Calculated properties

Compound; Case; Functional; Remark; Result
amorphous SiO2; one Cl2 molecule, at one cell's bottleneck, in a ring of 7 Si and 7 O atoms, centred 2.2 Å from the nearest atom of the undisturbed glass, closest contact Cl to O 2.79 Å, at the transition state; r²SCAN+rVV10; a learned potential made the glass; "Bader charge of the molecule 0.00 e; bond length in the molecule 1.970 Å; largest displacement of an atom of the glass 0.72 Å; strain energy of the glass 0.80 eV"
Si; migration of the lithium interstitial, path: the lowest for long-range travel, charge +1; r2SCAN; this method missed its lab check; "migration volume (positive if pressure raises the barrier) 2.7 Å³; slope of the migration barrier with tensile biaxial strain in the (001) plane -21 meV/%; slope of the migration barrier with tensile strain under uniaxial stress along [110] (minimum over orientations) -22 meV/%; slope of the migration barrier with tensile strain under uniaxial stress along [110] (maximum over orientations) 3 meV/%"